DFT results

monoclinic HfO$_{2}$ (P2$_{1}$/c), $\mathrm{Sr_{Hf}}$-$\mathrm{Ti_{Hf}}$ associate by HSE06 -> metastable (2-/1-) defect level above the top of the valence band 1.24 eV, metastable (2-/1-) defect level below the bottom of the conduction band 4.45 eV
monoclinic ZrO2 (P21/c), C on O's site next to C on O's site by r²SCAN (remark: a level of C_O–C_O may be missing) -> metastable (4+/5+) defect level above the top of the valence band 0.35 eV, metastable (3+/4+) defect level above the top of the valence band 2.52 eV, metastable (2+/3+) defect level above the top of the valence band 0.46 eV, metastable (1-/0) defect level above the top of the valence band 3.26 eV, metastable (2-/1-) defect level above the top of the valence band 3.35 eV, metastable (4-/3-) defect level above the top of the valence band 2.91 eV